Computed values

When O6 Pa1 Pu1 Rb1 (Imma, no. 74) is calculated with r²SCAN, the average Bader volume per Rb atom is 33.0 Å3, the average Bader volume per Pa atom is 15.9 Å3, the average Bader volume per Pu atom is 13.9 Å3 and the average Bader volume per O atom is 17.8 Å3.
We ran r²SCAN on Co1 Ga1 Nd1 (Pnma, no. 62) and found that its average Bader volume per Nd atom is 20.6 Å3, its average Bader volume per Co atom is 17.4 Å3 and its average Bader volume per Ga atom is 20.4 Å3.
When Hf1 Mo5 (Cmmm, no. 65) is calculated with r²SCAN, the average Bader volume per Hf atom is 13.6 Å3 and the average Bader volume per Mo atom is 16.9 Å3.
We ran r²SCAN+rVV10 on In5 S4 (Pa-3, no. 205) and found that its average Bader volume per In atom is 23.8 Å3 and its average Bader volume per S atom is 30.4 Å3.
We ran r²SCAN on Co9 Mg1 Y2 (R3m, no. 160) and found that its average Bader volume per Y atom is 14.3 Å3, its average Bader volume per Mg atom is 5.9 Å3 and its average Bader volume per Co atom is 15.0 Å3.
When Ba1 Mo1 O6 Se1 (P2_1/c, no. 14) is calculated with r²SCAN, the average Bader volume per Ba atom is 24.2 Å3, the average Bader volume per Mo atom is 9.1 Å3, the average Bader volume per Se atom is 14.7 Å3 and the average Bader volume per O atom is 14.3 Å3.
We ran r²SCAN on Rh1 Ru1 Si2 (Cm, no. 8) and found that its average Bader volume per Ru atom is 15.4 Å3, its average Bader volume per Rh atom is 15.4 Å3 and its average Bader volume per Si atom is 10.1 Å3.
We ran r²SCAN on Mg2Pd3Al (P-3m1) and found that its average Bader volume per Mg atom is 5.3 Å3, its average Bader volume per Pd atom is 23.9 Å3 and its average Bader volume per Al atom is 8.4 Å3.
We ran r²SCAN on B6 Cr2 Sr1 (Immm, no. 71) and found that its average Bader volume per Sr atom is 14.9 Å3, its average Bader volume per Cr atom is 8.9 Å3 and its average Bader volume per B atom is 9.0 Å3.
We ran r²SCAN on Au3 Ni8 Zr1 (R3m, no. 160) and found that its average Bader volume per Zr atom is 12.3 Å3, its average Bader volume per Ni atom is 11.1 Å3 and its average Bader volume per Au atom is 17.9 Å3.
When Sb1 Sn2 Zr8 (C2/m, no. 12) is calculated with r²SCAN, the average Bader volume per Zr atom is 19.8 Å3, the average Bader volume per Sn atom is 29.8 Å3 and the average Bader volume per Sb atom is 30.2 Å3.
When Fe1 O6 Sn1 Sr2 (Fm-3m, no. 225) is calculated with r²SCAN+U, the average Bader volume per Sr atom is 15.9 Å3, the average Bader volume per Fe atom is 6.7 Å3, the average Bader volume per Sn atom is 9.2 Å3 and the average Bader volume per O atom is 12.8 Å3.